With r2SCAN ΔSCF on HSE06 geometries, we obtain for the mean line of the regular Si atoms inside the amorphous SiO2 on the channel's upper face in a stack of Al2O3/SiO2 bilayer on (001) silicon (remark: one small model of the interface; the frozen core made Si's shifts 12% too large in test molecules; includes this model's interface dipole) a Si 2p chemical shift from the average binding energy in the bulk-like region of the elemental Si of 3.94 eV.
With HSE06+D3(BJ)//r2SCAN+rVV10, we obtain for a single Co adatom on F-terminated Si(111) (one F per surface Si atom) (remark: the same calculation in r2SCAN+rVV10 missed its lab check on metal adatoms; the adatom is metastable, as it's lower once it enters or rearranges the surface; it lies within the top layers, so is no ordinary adatom; an idealized termination) an adatom adsorption energy, E_ads = E(slab+atom) − E(slab) − E(atom) of -1.990 eV.
Calculations on a Ga atom (bonded to 4 O; 3.52 Å from the defect) at an O vacancy holding two H (charge +2; as one H on metal and a hydroxyl; the missing O was bonded to 3 In and 1 Zn; nearest metals In at 1.8 Å, Zn at 2.0 Å, In at 2.4 Å, In at 2.6 Å and Ga at 3.5 Å) in a-InGaZnO4 with LAK on r2SCAN geometries (remark: such values missed their lab check; a learned potential made the glass; includes a lasting rearrangement of the glass) yield a ⁷¹Ga quadrupole coupling constant (C_Q) of -10.4 MHz.
Calculations on wurtzite-type Al0.67Sc0.33N with gallium substituted on 50% of the cation sites (cell relaxed to zero stress, single Ga24Sc16Al8N48 SQS, lowest-energy polarization inversion path found with no imposed uniformity, 48 f.u.) with HSE06 on r2SCAN+rVV10 geometries (remark: not checked against measurements) yield an energy barrier for polarization reversal of 73.7 meV per formula unit.